Computed values

Within r²SCAN+rVV10 shifted to the HSE06 gap, K₆H₂ICl₃ [C2/m] is found to have a long-wavelength refractive index of 1.59, a high-frequency dielectric constant of 2.54, a RI at 589 nm of 1.62, a long-wavelength Δn of 0.006, an optical birefringence at 589 nm of 0.008 and a V-number of 28.